First-principles data

Formula  Space group  Case  Theory  Remark  Result
Li2BaCaSb2  P-3m1  -  r²SCAN  -  formation energy -1.14 eV per atom
Ba$_2$InPO$_6$  Fm$\bar{3}$m, cubic  -  SevenNet-0 (machine-learned potential)  without LO-TO splitting  highest phonon wavenumber at q = 0 (without LO–TO splitting) 690 cm^-1
Sn2Pb3Si3  Cmm2  -  HSE  -  atomic volume 30.7 A^3/atom
HfTiSe$_4$  P2/m, monoclinic  under an applied pressure of 4 GPa  optB88-vdW  -  near-Fermi-level density of states (DOS, window half-width ≈ 0.2 eV) 0.241 states/eV per atom